Task: estimate the r2SCAN result for Y4Sb2PBi (P4/mmm).
Answer: ΔE$_{mix}$ vs. Pm$\bar{3}$m Y$_{4}$Sb$_{3}$Bi and Pm$\bar{3}$m Y$_{4}$P$_{3}$Bi 47.96 meV atom⁻¹